Computed values

Within PBE0-D3(BJ), the gas-phase reaction NbCl4 → NbCl3 + Cl is found to have a Nb-Cl bond length to the leaving ligand in the reactant of 2.266 Å, a total Wiberg-Mayer bond index to the leaving ligand of 1.05, a relaxed force constant of the cleaved bond, before cleavage of 267 N/m, a Σq_Bader over the atoms of the leaving ligand, reactant state of -0.53 e and a D_e to unrelaxed fragments of 437 kJ mol⁻¹.

Within PBE0-D3(BJ), the gas-phase reaction NbOCl3 → NbOCl2 + Cl is found to have a Nb-Cl bond length to the leaving ligand in the reactant of 2.276 Å, a total Wiberg-Mayer bond index to the leaving ligand of 0.97, a relaxed force constant of the cleaved bond, before cleavage of 268 N/m, a Σq_Bader over the atoms of the leaving ligand, reactant state of -0.54 e and a D_e to unrelaxed fragments of 458 kJ mol⁻¹.